Calculated properties

DFT-HSE06 run on W2MgCaO8 (space group I-4, no. 82) (remark: doubtful: it includes the strain energy of another functional's geometry) finished: energy of mixing from CaWO4 and MgWO4 in the I41/a structure = 18.20 meV/atom